Within HSE06, C on O's site next to C on O's site in monoclinic ZrO2 (P21/c) (charge -1, spin 1/2, on the O site with 4 Zr at a mean 2.21 Å and the O site with 3 Zr at a mean 2.09 Å, about C1 symmetry, nucleus: Zr with 6 O at 2.03 to 2.51 Å and 1 C at 2.26 Å, 2.26 Å from the atom with the most spin) (remark: hardly checked against measurements for such a metal; this charge is never the stable one; much of the isotropic part may be the PAW potential's error; the isotropic part is numerically unsure by about 3 MHz; the orbital term is left out, and may be large; the isotropic part lacks core polarization) is found to have a principal ⁹¹Zr hyperfine value (smallest in size) of 19.5 MHz, a principal ⁹¹Zr hyperfine value (middle in size) of 25.7 MHz and a principal ⁹¹Zr hyperfine value (largest in size) of 33.1 MHz.